Calculated properties

Formula, Symmetry, System, Functional, Remark, Result
Nb2S9, #2, -, MACE-MPA-0+D3(BJ) (machine-learned potential), -, E_form -0.7 eV atom⁻¹
ZnBeS2, #33, "(100) surface, 12.4 Å thick film", HISS, doubtful: it includes the strain energy of another functional's geometry, surface formation energy 0.5 J/m^2
Ni6Ti7, #166, -, SevenNet-l3i5 (machine-learned potential), -, average volume per atom 14 Å3/atom
V2Se3, Cm, "Ti substituting for V (site 2 of 3), 1 in 12", GGA-PBEsol, "doubtful: the cells may be in different spin or electronic states, so their differences needn't come from the stated change", ΔE_sub -1.4 eV
In4AgCu3Zr2Hf2Mg4, #35, -, GGA-PBEsol, -, average volume per atom 19 Å3/atom
Pt3Cs2S4, #69, "neutral S vacancy (V_S), 36-atom supercell", HSE06 hybrid DFT, -, mean outward NN displacement Δr around the defect 0.003 Å; maximum host-atom displacement Δr_max 0.266 Å
SrSc2In3, P4/mmm, "(101) surface, 6.9 Å film", HSE06 hybrid DFT, -, electronic DOS in a window of about ±0.2 eV centered on the Fermi energy 0.489 states/eV per atom
Bi2ZrHf3As2, #156, "(11-20) surface, 9.8 Å thick film", HISS, -, electronic DOS in a window of about ±0.2 eV centered on the Fermi energy 0.295 states/eV per atom